First-principles data

Within optB88-vdW//rev-vdW-DF2, the reaction NH2* + NH* → NH3* + N* on N-terminated ε-TaN(10-11) (remark: not checked against measurements) is found to have a reaction energy (each species adsorbed separately) of 1.19 eV.
Within transition-state theory on r²SCAN-D4//PBE0-D3(BJ), the gas-phase reaction ZnMe(OEt) → ZnMe(OH) + C2H4 (remark: not checked against measurements) is found to have a log10 of the high-pressure rate constant in s⁻¹ (200 °C) of -13.3, a log10 of the high-pressure rate constant in s⁻¹ (300 °C) of -8.6 and a log10 of the high-pressure rate constant in s⁻¹ (400 °C) of -5.3.